DFT results

Q: What does DFT (r2SCAN) give for cleavage through a sheet of Mn on Co sites in the (111) plane of CoSi2 [Fm-3m] (fluorite-type structure, 2.05 Mn per nm² or 1 per 4 primitive cells of the plane, neutral cell, cut between atomic planes 1.53 Å apart, with Si outermost on both sides, with Mn in the crystal before cleaving)?
A: The net Bader charge of manganese is -0.32 e, the nearest Mn–Si separation is 2.358 Å, the Mn magnetic moment is 1.91 μB and the dilation normal to the plane of the sheet is 0.03 Å.

Task: estimate the DFT (r2SCAN) result for Mn migration by the vacancy mechanism in Ni2Al3 [P-3m1] (on Al's site, paired with a vacancy of Al).
Answer: QTAIM charge of Mn in the ground-state configuration 0.49 e, magnetic moment of Mn in the lowest-energy state 3.79 μB, relaxation volume Ω$_{rel}$ of the lowest-energy state -3.5 Å^3, shortest Mn-Ni distance in the lowest-energy state 2.47 Å and shortest Mn-Al distance in the lowest-energy state 2.69 Å